Calculated properties

Compound & Space group & Theory & Result \\
\hline
monoclinic Hf6As2S & C2/m, no. 12 & DFT (r2SCAN) & electrons per atom (filled shells, Hf 5d) 3.2; band centre from the Fermi level (filled shells, Hf 5d) -2.25 eV; electrons per atom (filled shells, As 4s) 1.4; band centre from the Fermi level (filled shells, As 4s) -12.21 eV; electrons per atom (filled shells, As 4p) 3.7; band centre from the Fermi level (filled shells, As 4p) -4.32 eV \\
triclinic Mn2O(PO4) & P-1, no. 2 & r²SCAN+U shifted to the HSE06 gap & refractive index at 589 nm (at 16° from c) 1.80; refractive index at 589 nm (at 19° from a) 2.36; refractive index at 589 nm (at 33° from b) 2.64 \\
orthorhombic VP3 & Imm2, no. 44 & hybrid DFT (HSE06) & calculated band gap 0.00 eV \\
tetragonal NbIr3Al2 & P4/mmm, no. 123 & DFT (r2SCAN) & volume 14.2 Å³/atom \\
cubic Sc6In2N & Fm-3m, no. 225 & DFT (r2SCAN) & unscreened plasma energy of free electrons 2.35 eV; lowest plasmon 12.70 eV; sunlight absorbed by an opaque piece 50 %; daylight through a 10 nm film 35 %; mean interband ε2 from 800 to 2500 nm 23 \\
ScZrGa & I4mm & DFT (r2SCAN) & interband ε2 (3 eV) 16; interband ε2 (5 eV) 8.3 \\
trigonal PbScPuO6 & P-31c, no. 163 & DFT (r2SCAN) & electron mass (in the ab plane) 15 m_e; electron mass (along c) 5.2 m_e \\
orthorhombic Ta3FeRu2 & Cmmm, no. 65 & DFT (r2SCAN) & magnetisation 0.26 T; spin polarisation at Fermi level 29 % \\
rhombohedral Ni3Rh2 & R-3m, no. 166 & DFT (r2SCAN) & colour CIELAB (L*) 88; colour CIELAB (a*) 0.00; colour CIELAB (b*) -1; colour CIELAB (C*) 1 \\
Y3ZnAl3Si2 & P-62m & DFT (r2SCAN) & interband ε2 (3 eV) 18; interband ε2 (5 eV) 6.9 \\
orthorhombic Gd2UO6 & Immm, no. 71 & DFT (r2SCAN) & mean Bader charge (Gd) 2.19 e; mean Bader charge (U) 2.98 e; mean Bader charge (O) -1.23 e \\
Y2Pt4AuGe3 & P-4m2 & DFT (r2SCAN) & mean Bader charge (Y) 1.86 e; mean Bader charge (Pt) -1.02 e; mean Bader charge (Au) -0.51 e; mean Bader charge (Ge) 0.29 e \\